Simulation summary

VO(PO4) in P4/n was studied in GW (G₀W₀@r2SCAN), where its calculated minimum direct energy gap equals 3.80 eV, its quasiparticle weight at the valence band maximum equals 0.73 and its quasi-particle pole strength at the conduction band bottom equals 0.71.